crystal; symmetry; system; measured; functional; remark; result
Cr2Ga2SeS5; Cm; ferromagnetically ordered; -; rev-vdW-DF2; -; largest atomic spin magnetic moment 2.875 μB
barium iron tantalate (Ba2FeTaO6); P4/mmm; under biaxial strain of -1.6% in the (001) plane; -; HSE12s; not the ground state; largest atomic spin magnetic moment 4.339 μB
CaInVF6; P312; +2% uniaxial strain along [0001]; -; r2SCAN; -; "largest atomic spin magnetic moment 1.856 μB; strain-induced change in total energy -0.005 meV atom⁻¹; uniaxial tensile stress (negative in compression) 0.318 GPa"
Rb2FeF5; P4/mmm; +1.5% uniaxial strain along [001]; unstrained Rb2FeF5 (Pnma): ordered moment 3.4 μB (for Fe, extrapolated to low temperature, non-collinear, neutron diffraction); LDA+U; -; largest atomic spin magnetic moment 4.290 μB
nickel oxide (NiO); I4/mmm; ↑↑↓; NiO (Fm-3m): ordered moment 1.77 μB (for Ni); HSEsol; -; largest atomic spin magnetic moment 1.679 μB
MnVSe3; P21/m; -; -; HISS; -; largest atomic spin magnetic moment 4.097 μB
BaSrTiRuO6; F-43m; +4.5% axial strain in the [111] direction; -; HSE06; -; largest atomic spin magnetic moment 1.485 μB
MnPdSeS3; Cm; +1.6% axial strain in the [010] direction; -; rSCAN; -; largest atomic spin magnetic moment 3.218 μB